compound & symmetry & system & theory & remark & result & experimental value \\
\hline
ordered ZrS$_{1.5}$Se$_{0.5}$ & P3m1 & - & LDA & - & hole mass (harmonic mean over directions) 0.291 m_e & - \\
ordered In$_{0.4}$Ga$_{0.4}$Al$_{0.2}$P & Cm & under biaxial strain of +2% in the (010) plane & PBEsol & - & hole mass (harmonic mean over directions) 0.202 m_e; energy relative to the unstrained cell 8.426 meV/atom; mean in-plane stress, positive in tension 3.064 GPa & - \\
ordered W$_{0.5}$Mo$_{0.5}$O$_{3}$ & P4/nmm & - & MS2 & doubtful: the gap is so narrow that the bands may be inverted & hole mass (harmonic mean over directions) 1.538 m_e & - \\
Cu2ScGaO4 & P-3m1 & - & PBE & doubtful & hole mass (harmonic mean over directions) 1.568 m_e & - \\
Li7Mn4IrO12 & C2 & - & r2SCAN & - & hole mass (harmonic mean over directions) 3.474 m_e; largest spin moment on one atom 3.648 μB & - \\
ordered YSc$_{0.5}$In$_{0.5}$N$_{2}$ & C2/m & - & LDA & - & hole mass (harmonic mean over directions) 0.655 m_e & - \\
ordered Mg$_{0.5}$Cd$_{0.5}$Se$_{0.25}$Te$_{0.75}$ & Fmm2 & - & PBEsol & - & hole mass (harmonic mean over directions) 0.298 m_e; shear modulus (Hill average) 13.19 GPa; Young's modulus (Hill average) 35.74 GPa; Poisson's ratio (Hill average) 0.355; longitudinal speed of sound in a polycrystal 3.511 km/s & - \\
CuK$_{2}$Sb & Cmcm & under biaxial strain of +2% in the (001) plane & PBE & - & hole mass (harmonic mean over directions) 1.328 m_e; energy relative to the unstrained cell 2.368 meV/atom; mean in-plane stress, positive in tension 0.578 GPa & - \\
chalcopyrite ZnSiP2 & I-42d & - & WC & - & hole mass (harmonic mean over directions) 0.262 m_e & hole mass 0.4 m_e \\
Al$_{2}$GaSb$_{3}$ & I$\bar{4}$m2 & under uniaxial strain of +0.5% in the [001] direction & r2SCAN & - & hole mass (harmonic mean over directions) 0.157 m_e & - \\
ordered Sn$_{0.25}$Ge$_{0.25}$Si$_{0.5}$O$_{2}$ & Imm2 & - & rSCAN & - & hole mass (harmonic mean over directions) 1.355 m_e & - \\
ordered Na$_{0.5}$Li$_{0.5}$S & P6$_{3}$/mmc & under biaxial strain of +0.75% in the (0001) plane & r2SCAN & - & hole mass (harmonic mean over directions) 0.839 m_e; energy relative to the unstrained cell 0.579 meV/atom; mean in-plane stress, positive in tension 0.597 GPa & - \\
In$_{2}$O$_{6}$SnZr & R32 & - & r2SCAN & - & hole mass (harmonic mean over directions) 1.797 m_e & - \\
K3NaTe2O6 & P-3 & -2.4% biaxial strain in the (0001) plane & optB86b-vdW & - & hole mass (harmonic mean over directions) 2.084 m_e & - \\
S$_{4}$Se$_{2}$W$_{3}$ & - & atomically thin sheet & WC & - & hole mass (harmonic mean over directions) 0.441 m_e & - \\
PbTiO3 & P4mm & - & GLLB-SC & - & hole mass (harmonic mean over directions) 0.559 m_e & - \\
ordered InP$_{0.25}$As$_{0.75}$ & I$\bar{4}$2m & - & mBJ & - & hole mass (harmonic mean over directions) 0.141 m_e & - \\
HfN$_{4}$Si$_{2}$ & P2$_{1}$/m & - & GFN1-xTB (tight binding) & doubtful & hole mass (harmonic mean over directions) 2.131 m_e & - \\
I$_{2}$LiTl & P4/mmm & - & r2SCAN+rVV10 & - & hole mass (harmonic mean over directions) 0.493 m_e & - \\
ordered Sn$_{0.5}$GeSi$_{1.5}$N$_{4}$ & Pm & - & PBEsol & doubtful & hole mass (harmonic mean over directions) 1.580 m_e & - \\
Ge$_{2}$O$_{6}$Ti & C2 & - & LDA+U & doubtful & hole mass (harmonic mean over directions) 4.001 m_e & - \\
ZnV2O6 & C2 & +1.5% biaxial strain in the (001) plane & PBEsol & doubtful & hole mass (harmonic mean over directions) 2.309 m_e & - \\
hexagonal InGaO3 & P63/mmc & -4.5% biaxial strain in the (11-20) plane, other dimensions held & GLLB-SC & doubtful & hole mass (harmonic mean over directions) 1.682 m_e & - \\
GeSi2 & Cm & - & PBE & - & hole mass (harmonic mean over directions) 0.249 m_e & - \\